m-HfO2(-111), clean surface, reaction Hf* + TaCl5(g) → [1 Ta in Hf's place, with 1 Cl adsorbed]* + HfCl4(g) at a top Hf atom (originally bonded to 6 O), 1.31 nm² slab cell by rev-vdW-DF2//r2SCAN+rVV10 (remark: not checked against measurements) -> reaction energy of the conversion -1.09 eV
amorphous-phase InGaZnO4, Zn atom (bonded to 4 O; 3.74 Å from the defect) at an O vacancy holding one H (charge +1; as H on metal; the missing O was bonded to 1 Ga and 2 Zn; nearest metals Zn at 1.9 Å, Zn at 2.1 Å, Ga at 2.1 Å, Zn at 2.8 Å and In at 3.3 Å) by HSE06 on r2SCAN geometries (remark: such values missed their lab check; a learned potential made the glass; includes a lasting rearrangement of the glass) -> quadrupole coupling C_Q of ⁶⁷Zn -21.0 MHz
reaction Ru(chd)(CO)3* + O* → Ru(cyclo[CH2CHCHCHCHCH])(CO)3* + OH* on Ru(10-15), chd: 1,3-cyclohexadiene by harmonic transition-state theory on rev-vdW-DF2 (remark: this method missed its lab check on barriers; the barrier may be far too high, as the path may not begin at the reactant's lowest pose) -> log10 of the forward rate constant in s⁻¹ (200 °C, per site at unit coverages) -0.1, log10 of the forward rate constant in s⁻¹ (300 °C, per site at unit coverages) 2.3, log10 of the forward rate constant in s⁻¹ (400 °C, per site at unit coverages) 4.0, log10 of the backward rate constant in s⁻¹ (300 °C, per site at unit coverages) -7.1
corundum-type gallium sesquioxide, Ni_Ga by DD-RSH-CAM (remark: less sure for a partly filled d or f shell; the host's gap may be too wide; this method missed its lab check) -> transition level above valence band (0/-1) 2.26 eV, transition level below conduction band (0/-1) 3.64 eV
aqueous half-reaction [AsO(OH)3] + 2 e⁻ ⇌ [AsO2(OH)]²⁻ + H2O by ωB97M-V/SMD//B3LYP-D4 with 12 explicit outer waters (remark: the method's mean absolute error on like measurements is 0.19 V) -> standard reduction potential vs SHE -0.25 V
wurtzite gallium mononitride, Ni_i, defect density 1e20 cm-3, +2 charge state, 2 unpaired spins, electron-phonon scattering not included by PBEsol (partly with r2SCAN force constants) + T-matrix and Boltzmann transport (remark: the same calculation in r2SCAN missed its lab check on dopants that give free carriers; the defect's scattering is probably a little low; leaves out scattering by the defect's spin or reorientation) -> mean phonon-defect scattering rate (1 THz) 0.083 ns⁻¹, mean phonon-defect scattering rate (1.5 THz) 0.52 ns⁻¹, mean phonon-defect scattering rate (2 THz) 2.3 ns⁻¹, mean phonon-defect scattering rate (3 THz) 58 ns⁻¹, mean phonon-defect scattering rate (4 THz) 110 ns⁻¹, mean phonon-defect scattering rate (6 THz) 90 ns⁻¹
originally adsorbate-free Ge(100) with buckled dimer rows in p(2×2) order, with 9.4 O nm⁻² added by adsorption, 1.28 nm² slab cell by r2SCAN+rVV10 (remark: a rebuilt layer, which a real surface needn't reach) -> mean Bader charge before the modification (lifted surface Ge bonded to 2 O of the added atoms) 0.03 e, mean Bader charge after the modification (lifted surface Ge bonded to 2 O of the added atoms) 1.33 e
the reaction RhCl3* + AlH2* → AlH2Cl* + RhCl2* on Rh(111) by harmonic transition-state theory on rev-vdW-DF2 (remark: this method missed its lab check on barriers; a bond is so stretched that an adsorbate may be little more than its pieces; only an estimate, as no saddle converged) -> log10 of the forward rate constant in s⁻¹ (200 °C, per site at unit coverages) 11.1, log10 of the forward rate constant in s⁻¹ (300 °C, per site at unit coverages) 11.3, log10 of the forward rate constant in s⁻¹ (400 °C, per site at unit coverages) 11.4, log10 of the backward rate constant in s⁻¹ (300 °C, per site at unit coverages) 3.4
beta-Si3N4 (space group P63/m), As migration by the interstitial mechanism, path: the lowest for long-range travel along one line, charge -1 by DFT (r2SCAN) (remark: not checked against measurements) -> migration barrier 0.42 eV, migration volume (positive if pressure raises the barrier) -1.6 Å³, slope of the migration barrier with tensile biaxial strain in the (001) plane 53 meV/%, slope of the migration barrier with tensile strain under uniaxial stress along [100] (minimum over orientations) -45 meV/%, slope of the migration barrier with tensile strain under uniaxial stress along [100] (maximum over orientations) 106 meV/%
clean (0001) facet of Co, reaction [C6H5N]H* + CoCp2 → [C6H5N]Co(C5H5)* + CpH (CoCp2 = bis(cyclopentadienyl)cobalt) at a full inhibitor layer of aniline (bound by aniline → C6H6N* + ½ H2; 2.0 per nm²), 10 Pa gas pressure, 1.47 nm² cell by transition-state theory on r2SCAN+rVV10 (remark: not checked against measurements; a spectator ligand has slipped on or left its metal; with estimated vibrations) -> log10 of the net rate per site in s⁻¹, ignoring competing reactions (150 °C) -12.5, log10 of the net rate per site in s⁻¹, ignoring competing reactions (250 °C) -10.4, log10 of the net rate per site in s⁻¹, ignoring competing reactions (350 °C) -8.9
gas-phase dissociative ionization e⁻ + ReO2Me → Re(O)Me⁺ + O + 2 e⁻ by r2SCAN-D4//ωB97X-D3(BJ) (remark: not checked against measurements; a ground state's spin is unsure) -> thermochemical threshold energy at 0 K 15.29 eV
amorphous In-Ga-Zn oxide (In:Ga:Zn = 1:1:4), Ga atom (bonded to 4 O; 2.38 Å from the defect) at an O vacancy (charge +2; the missing O was bonded to 2 In, 1 Ga and 1 Zn; nearest metals In at 1.9 Å, Zn at 2.0 Å, Ga at 2.4 Å, In at 2.6 Å and Zn at 3.2 Å) by HSE06 on r2SCAN geometries (remark: such values missed their lab check; a learned potential made the glass) -> quadrupole coupling C_Q of ⁷¹Ga 32.9 MHz
threefold-coordinated Si atom with one dangling bond and three C neighbours, near the interface between SiO2 and 4H-SiC(11-20), 0.8 Å into the 4H-SiC from interface 2, total charge +1, reaction: Si-H → bare Si + H in a nearby bond by HISS (remark: one path at one site in one model; the same calculation in HSE06 missed its lab check) -> reverse barrier 0.36 eV
NbH + H⁻ channel of DEA to gaseous NbH2 by B2GP-PLYP-D3(BJ)//ωB97X-D3(BJ) (remark: not checked against measurements) -> thermochemical threshold energy at 0 K 2.14 eV
the aqueous cleavage of the Si-H bond of SiH(SiH3)2-H (a cluster model of silicon) by HCl, 3 further explicit waters, etchant at 1 mol/L, its parts already together, direct path with no adduct by DLPNO-CCSD(T)/CBS//B3LYP-D4 plus ωB97M-V/SMD solvation (remark: this method missed its lab check) -> Gibbs energy of the reactant complex relative to the separated reactants (25 °C) 32.2 kJ/mol, Gibbs energy of the transition state relative to the separated reactants (Si-Cl forms, Si-H breaks and 2 H transfers, 25 °C) 112.2 kJ/mol, Gibbs energy of the product complex relative to the separated reactants (25 °C) -17.0 kJ/mol
H2O adsorbed on N/Ti-terminated TiN(100) by RPBE//rev-vdW-DF2 (remark: the same calculation in rev-vdW-DF2 missed its lab check) -> adsorption energy (negative if bound) -0.19 eV
methylated amorphous SiO2 (a model of SiOCH), with 2.8 Si-CH3 and 1.4 OH per nm², reaction O-H* + Ru(acac)2(CO)2 → O-Ru(acac)(CO)2* + Hacac (Ru(acac)2(CO)2 = bis(acetylacetonato)dicarbonylruthenium) at a full inhibitor layer of (dimethylamino)trimethylsilane (bound by SiMe3(NMe2) + H* → SiC3H9* + C2H7N; 0.7 per nm²), 1.45 nm² cell, gas at 10 Pa by transition-state theory on ωB97M-V//r2SCAN+rVV10 (remark: not checked against measurements; one patch of a glass that a learned potential made; the slab may have a lower form; with estimated vibrations) -> Arrhenius activation energy of desorption of the gaseous product (250 °C) 1.28 eV, log10 of the rate constant of desorption of the gaseous product in s⁻¹ (250 °C) 6.5
Ti3SiC2 (space group P63/mmc), W migration by the interstitial mechanism by RPBE on r2SCAN geometries (remark: not checked against measurements) -> migration barrier (within the (001) plane) 0.51 eV, solution energy at the highest saddle (against bulk W) 3.16 eV
the gas-phase ion-pair formation e⁻ + CF3CH2 → CF3⁺ + CH2⁻ + e⁻, parent molecule: 2,2,2-trifluoroethyl radical by CCSD(T)//ωB97X-D3(BJ) (remark: not checked against measurements) -> thermochemical threshold energy at 0 K 12.98 eV
Na–Sb pair (neutral atoms, isolated), lowest state found, positive when the dipole vector (− to +) points toward Sb by scalar-relativistic r2SCAN -> dipole moment (1.8 Å apart) -4.71 D, dipole moment (2 Å apart) -5.56 D, dipole moment (2.2 Å apart) -5.37 D, dipole moment (2.4 Å apart) -5.95 D, dipole moment (2.6 Å apart) -6.41 D
Si(100)-(2×1), with one F on each dimer atom, surface Si atom (bonded to F and 2 Si, and to C of the adsorbate; 1.4 Å below the adsorbate-free surface's top heavy atom) beside reacted CoCp(CO)2 (inserted into a surface Si-Si bond), coverage 0.85 per nm² by r2SCAN+rVV10 (remark: other products may be lower) -> bond length Si-F 1.61 Å, shortest bond length Si-Si 2.35 Å, longest bond length Si-Si 2.36 Å, bond length Si-C (to the adsorbate) 1.87 Å
OH-terminated amorphous Al2O3 (7.2 OH nm⁻²), tricarbonyl(cycloheptatriene)molybdenum adsorbed on a full inhibitor layer of aniline (bound by aniline + OH* → C6H6N* + H2O; 4.5 per nm²), less one molecule per cell,, in-plane cell area 1.11 nm² by rev-vdW-DF2//r2SCAN+rVV10 (remark: not checked against measurements; one patch of a glass that a learned potential made; the slab has a lower form) -> molecular adsorption energy (negative if bound) -0.61 eV
single phosphorus solute atom on a substitutional site 0.7 Å below the (111) surface of molybdenum by RPBE on rescaled rev-vdW-DF2 geometries (remark: the same calculation in rev-vdW-DF2 missed its lab check on pure metals) -> substitution energy (P taken from gaseous PH3 minus 3/2 H2, Mo returned to solid Mo) -1.23 eV, segregation energy (from the like site 5.2 Å deep, negative if this site is favored) -1.77 eV
B-ditantalum pentoxide, Na_Ta, under the most favourable growth conditions for the dopant, Δμ_Na = -3.26 eV and Δμ_Ta = -8.07 eV relative to the elemental phases by r2SCAN with HSE06 band edges (remark: not checked against measurements) -> formation energy with Fermi level at valence band top (charge +4) 2.75 eV, formation energy with Fermi level at valence band top (charge +2) 5.16 eV, formation energy with Fermi level at valence band top (charge +1) 5.76 eV, formation energy with Fermi level at valence band top (charge 0) 6.76 eV, formation energy with Fermi level at valence band top (charge -1) 8.44 eV, formation energy with Fermi level at valence band top (charge -4) 13.61 eV